Calculations on Pt in the symmetric tilt Σ3(111)/[1-10] GB of fcc Cu (one solute per 0.66 nm² of boundary area) with r²SCAN (remark: this method missed its lab check) yield a segregation energy from a substitutional site in bulk Cu (negative if bound) (most stable site) of 0.02 eV.